Simulation summary

Q: What does r²SCAN give for CsGdP4O12 (P21/c)?
A: The m_e* (DOS) is 43 m_0, the N_C (300 K) is 7.1e+21 per cm³, the energy of the next same-spin conduction band above the lowest conduction band is 0.00 eV, the absolute energy difference between the majority- and minority-spin conduction band edges is 1.08 eV, the effective mass of holes is 27 m_0 and the effective hole mass for density of states calculations is 13 m_0.